We ran r²SCANh on a neutral lithium self-interstitial (Li_i) in FeLa2LiO6 [R-3, rhombohedral] (supercell size: 40 atoms) (remark: not the ground state) and found that its calculated HOMO-LUMO energy gap ΔEHL is 1.164 eV, its total spin magnetic moment of the cell is 11 Bohr magnetons and its maximum local spin moment is 2.705 Bohr magnetons.
We ran PBE0 on sulfur at the chlorine position (S_Cl) in Cl2Cs2F4Se [I4/m, tetragonal] (site fraction 1/8) and found that its calculated HOMO-LUMO energy gap ΔEHL is 2.370 eV, its total spin magnetic moment of the cell is 1 Bohr magnetons and its maximum local spin moment is 0.292 Bohr magnetons.
We ran DFT-r2SCAN on Ge2Si3Sn [Cm, monoclinic] and found that its calculated HOMO-LUMO energy gap ΔEHL is 0.172 eV.
We ran DFT-PBEsol on Sb substituting for Sn (next to 3 Se and 3 Te) in PbSn2Se2Te [P3m1] (1 in 8) and found that its calculated HOMO-LUMO energy gap ΔEHL is 0.000 eV and its calculated widest gap in the density of states around EF is 0.211 eV.